{"formula": "SiH2N(CH3)2(ads) → N(CH3)2(ads) + SiH2(ads) on C54-phase TiSi2(111) with Si termination", "xc": "optB88-vdW//rev-vdW-DF2", "remark": "not checked against measurements", "reaction energy (each species adsorbed separately) [eV]": 0.32}